Calculated properties

| Formula | Case | Method | Remark | C_Q(⁶⁷Zn) [MHz] | Asymmetry parameter of the nuclear quadrupole interaction |
|---|---|---|---|---|---|
| amorphous form of InGaZnO4 | Zn atom (bonded to 3 O and 1 H; to 4 O without the defect; 1.86 Å from the defect) at an O vacancy holding one H (charge +1; as H on metal; the missing O was bonded to 1 In, 1 Ga and 1 Zn; nearest metals Ga at 2.0 Å, Zn at 2.0 Å, In at 2.5 Å, Zn at 3.2 Å and In at 3.4 Å) | DFT (r2SCAN) | such values missed their lab check; a learned potential made the glass | -25.1 | 0.42 |